| Formula | Symmetry | System | Functional | Remark | Surface energy σ [J m⁻²] |
|---|---|---|---|---|---|
| InN | P42/mnm | (100) surface | r2SCAN | - | 1.05 |
| Gd4PdGa12 | Im-3m, cubic | (100) face | r2SCAN | - | 1.16 |
| thallium hexafluorosilicate (Tl2SiF6) | R-3m, rhombohedral | (10-11) face | r2SCAN | - | 0.15 |
| Cu4Mo5O17 | P-1, triclinic | (10-1) face | r2SCAN | - | 0.45 |
| KThPa2O3N3 | C2/m, monoclinic | (001) face | r2SCAN+rVV10 | may be polar | 0.85 |
| La4Rh3 | I-43d, cubic | (110) face | r2SCAN+rVV10 | - | 1.08 |
| Sb2SiO5 | Cmc21, orthorhombic | (100) face | r2SCAN | - | 0.36 |
| HfAl2 | Cmmm, orthorhombic | (311) face | r2SCAN | - | 1.66 |